DFT results

* NbVMo [P3m1]: SevenNet-l3i5 (machine-learned potential) ΔH_f -0.09 eV atom⁻¹
* Hf2GaBi3 [P-4m2]: WC density of states within about 0.2 eV of the Fermi energy 0.460 states/eV per atom